First-principles data

monoclinic Zn2LiNaCs2O4 (Cm, no. 8) was studied in DFT-PBEsol, where its θD from the mean sound velocity equals 276.1 K.
tetragonal PdPt2Rh (P4/mmm, no. 123) was studied in DFT-PBEsol, where its θD from the mean sound velocity equals 311.1 K.